When InGeSn₄Te₆ (C2/m, monoclinic) is calculated with DFT-PBEsol, the heat of formation is -0.2 eV atom⁻¹.

When LaRh₂Si₂C (I4/mmm, tetragonal) is calculated with DFT (r2SCAN), the heat of formation is -0.9 eV atom⁻¹.

We ran TM on CuTiSn (P63mc) (remark: doubtful: it includes the strain energy of another functional's geometry) and found that its heat of formation is -0.3 eV atom⁻¹.

When ordered Sr₁.₇₅Ca₀.₂₅As (C2/m, monoclinic) is calculated with SCAN+rVV10, the heat of formation is -1.0 eV atom⁻¹.

We ran DFT (r2SCAN) on NbTi₃C₄ (Cmmm, orthorhombic) and found that its heat of formation is -1.0 eV atom⁻¹.

When MgRuAs (P-62m, hexagonal) is calculated with MACE-MPA-0 (machine-learned potential), the heat of formation is -0.4 eV atom⁻¹.

When Ca₂SnSb₂ (Immm, orthorhombic) is calculated with hybrid DFT (HSE06), the heat of formation is -0.7 eV atom⁻¹.

When HfZr₂ (P6/mmm, hexagonal) is calculated with DFT (r2SCAN), the heat of formation is 0.0 eV atom⁻¹.

When GeSnO₃ (R-3c, rhombohedral) is calculated with MACE-MPA-0 (machine-learned potential), the heat of formation is -1.3 eV atom⁻¹.

We ran PET-MAD-S 1.6 (machine-learned potential) on CdAl₂Te₄ (P-42m, tetragonal) and found that its heat of formation is -0.6 eV atom⁻¹.

When CsKCa2As2 (P4mm) is calculated with DFT (r2SCAN), the heat of formation is -1.0 eV atom⁻¹.

When Sc₂Ni₂Zn (Immm, orthorhombic) is calculated with MACE-MPA-0 (machine-learned potential), the heat of formation is -0.5 eV atom⁻¹.

When Cu3AsSe4 (P-43m) is calculated with TM, the heat of formation is 0.0 eV atom⁻¹. Experiment gives Cu3AsSe4 (I-42m) a formation enthalpy of -157.2 kJ/mol (298 K, EMF).

When MgSb₂ (Pna2₁, orthorhombic) is calculated with WC, the heat of formation is -0.1 eV atom⁻¹.

When PbSnTe₂ (R-3m, rhombohedral) is calculated with r²SCAN+rVV10, the heat of formation is -0.4 eV atom⁻¹.

When MnTlSn (I4mm, tetragonal) is calculated with DFT (LDA), the heat of formation is 0.4 eV atom⁻¹.

When LaCo2B2 (Fddd) is calculated with r²SCAN-L (remark: doubtful: it includes the strain energy of another functional's geometry), the heat of formation is -0.4 eV atom⁻¹.

When ordered Mg₀.₂₅Cd₀.₂₅Zn₀.₅Se (I-42m, tetragonal) is calculated with PET-OMAD-S (machine-learned potential), the heat of formation is -0.8 eV atom⁻¹.

When Ta₅MoSi₂ (P-4m2, tetragonal) is calculated with OFR2 (remark: doubtful: it includes the strain energy of another functional's geometry), the heat of formation is -0.3 eV atom⁻¹.

When Ta₂WNb₃ (Amm2, orthorhombic) is calculated with DFT (r2SCAN), the heat of formation is 0.0 eV atom⁻¹.

When ordered SnS₀.₂₅Se₁.₇₅ (P3m1, trigonal) is calculated with optB86b-vdW (remark: doubtful: it includes the strain energy of another functional's geometry), the heat of formation is -0.4 eV atom⁻¹.

When BiScO₃ (R3c, rhombohedral) is calculated with TM, the heat of formation is -2.5 eV atom⁻¹.

We ran SevenNet-l3i5 (machine-learned potential) on HfCuGeSi (P4/nmm, tetragonal) and found that its heat of formation is -0.4 eV atom⁻¹.

When Lu₄Al₃N₇ (R3m, rhombohedral) is calculated with hybrid DFT (HSE06), the heat of formation is -1.4 eV atom⁻¹.

When CdHg4S3Te2 (Cm) is calculated with SG4, the heat of formation is -0.2 eV atom⁻¹.

When ordered Hg₀.₆Zn₀.₄S₀.₈Te₀.₂ (R3m, rhombohedral) is calculated with DFT-PBEsol, the heat of formation is -0.4 eV atom⁻¹.

When Ti₂NbC₂Si (P-6m2, hexagonal) is calculated with hybrid DFT (HSE06), the heat of formation is -0.9 eV atom⁻¹.

When In4BiSb3S12 (Pm) is calculated with DFT (r2SCAN), the heat of formation is -0.6 eV atom⁻¹.

When Sr₂ScAg₃ (P4/mmm, tetragonal) is calculated with DFT (r2SCAN), the heat of formation is -0.2 eV atom⁻¹.

We ran PET-OMAD-S (machine-learned potential) on KBeSb (P-6m2, hexagonal) and found that its heat of formation is -0.2 eV atom⁻¹.

When ordered HfSe₀.₅S₀.₅ (Imma, orthorhombic) is calculated with DFT (r2SCAN), the heat of formation is -1.3 eV atom⁻¹.

When Zn₄CuSi (P4/mmm, tetragonal) is calculated with PET-OMat-S (machine-learned potential), the heat of formation is 0.1 eV atom⁻¹.